Compound; Symmetry; System; Theory; Remark; Lowest zone-centre optic mode frequency (negative when imaginary) [cm-1]
CoRh3Sb4S4; R3; -; PET-OMat-S (machine-learned potential); -; 101.6
CsAlS₂; C2/c, No. 15; -; PBEsol; -; 36.45
ordered Cd₀.₅Zn₀.₅Te; R3m, No. 160; (0001)-plane biaxial strain: -3%; r2SCAN; -; 33.62
Cu₄Al₃Sn₃; P3m1, No. 156; -; MACE-MPA-0 (machine-learned potential); -; 51.16
Pb6S5; C2/m; -; PET-OMat-S (machine-learned potential); -; 19.67
VPd₂Au; P4/mmm, No. 123; -; SevenNet-0 (machine-learned potential); -; 73.52
C14H12N2S4; P-1; at 4 GPa; rVV10; -; 71.16
C₃₀H₁₀F₆N₂O₄S₂; P2₁/c, No. 14; at a pressure of 4 GPa; MACE-MPA-0+D3(BJ) (machine-learned potential); -; 42.27
ordered In₀.₆Ga₀.₄P₀.₂As₀.₈; Cm, No. 8; -; PET-OMAD-S (machine-learned potential); -; 47.07
Pd₅Ni; P6̄2m, No. 189; -; MACE-MPA-0 (machine-learned potential); -; 80.31
MnCo₂Mg₃; P4/mmm, No. 123; -; PBEsol; -; 102.4
Al₇NP₆; R3m, No. 160; -; MACE-MPA-0 (machine-learned potential); -; 54.81
Hf3Cu2AgS8; R-3m; -; PET-OMat-S (machine-learned potential); -; 42.73
Ag₂CoAl₃; P3m1, No. 156; -; EAM (force field); doubtful: it relaxed to a cell whose proportions differ from the given one's by over 8%; 36.86
C6H4N2Se; P21/c; at 3 GPa; r²SCAN+D3(BJ); -; 39.53
V₂MoGe₆; C222, No. 21; -; HSE06; -; 119.0
C₈H₁₈N₂O₄; C2/m, No. 12; at a pressure of 2 GPa; PET-OMat-S+D3(BJ) (machine-learned potential); -; -178.5
C₁₈H₂₂As₂O₄; P1̄, No. 2; -; rVV10; -; 41.49
Hf₂SnTe₆; C2/m, No. 12; -; rVV10; -; 30.07
YAg₅; C2/m, No. 12; -; SevenNet-0 (machine-learned potential); -; 60.18
GaAlPSb; P3m1; +1.12% shear strain between [0001] and [11-20]; PBEsol; -; 51.71
TiCu₃; Pm3̄m, No. 221; -; HISS; doubtful; 103.5
Pt₄Ni₃Ga; I4/mmm, No. 139; -; MACE-MPA-0 (machine-learned potential); -; 71.17
CsSnH; P21/m; -; PET-OMat-S (machine-learned potential); -; 47.08